Q: What does transition-state theory on r²SCAN+rVV10 (no better than guessing on published processes) give for the initial uptake of methoxo(methyl)bis(methylcyclopentadienyl)hafnium after the inhibitor (dimethylamino)trimethylsilane (100 Pa; a layer with a one-molecule gap in each cell wherever it stays) on bare W(110) against amorphous Si₃N₄ having 4.3 NH₂ and 4.3 NH sites per nm² (precursor at 10 Pa) (remark: this method missed its lab check on sticking probabilities; first steps on ideal surfaces, not a film's selectivity; one patch of a glass that a learned potential made; the slab has a lower form; this approach missed its lab check on selectivity; uptake on W(110) is rough)?
A: The base-10 logarithm of the uptake rate on W(110) relative to Si₃N₄ at 150 °C is 8.5 and the base-10 logarithm of the uptake rate on W(110) relative to Si₃N₄ at 250 °C is 8.6.